Computed values

| crystal | system | functional | remark | log10 of the uptake rate on Ru(0001) over that on bare HfO2 (350 °C) |
|---|---|---|---|---|
| Ru(0001) versus a-HfO2, both bare | initial uptake of bis(ethylcyclopentadienyl)ruthenium with no inhibitor, precursor at 10 Pa | transition-state theory on optB88-vdW//r2SCAN+rVV10 (no better than guessing on published processes) | r2SCAN+rVV10 missed its lab check on sticking probabilities; first steps on ideal surfaces, not a film's selectivity; one patch of a glass that a learned potential made; this approach missed its lab check on selectivity; uptake on Ru(0001) may be too high; uptake on bare HfO2 may be too low | 12.0 |